DFT results

GGA-PBEsol predicts that MnPd₂Ni (#123) (remark: not the ground state) has a calculated energy band gap of 0.0 eV.